We ran r²SCAN on NiTiGe half-Heusler and found that its magnetization M is 0.00 μ_B/atom.
When Sc2Ca3O6 in C2/m is calculated with r²SCAN, the magnetization M is 0.00 μ_B/atom.
When CuNiCs2As2 in Pmc21 is calculated with r²SCAN (remark: the magnetic order is undecided), the magnetization M is 0.00 μ_B/atom.
We ran r²SCAN on Ni3Hf2Ge4 in Cmce and found that its magnetization M is 0.00 μ_B/atom.
When PtPdZr in I4mm is calculated with r²SCAN+rVV10, the magnetization M is 0.00 μ_B/atom.
When Be2Ti2C3 in R-3m is calculated with r²SCAN, the magnetization M is 0.00 μ_B/atom.
We ran PBE on Pb3Th in Pm-3m and found that its magnetization M is 0.00 μ_B/atom.
When YTaC2 in Fd-3m is calculated with r²SCAN, the magnetization M is 0.00 μ_B/atom.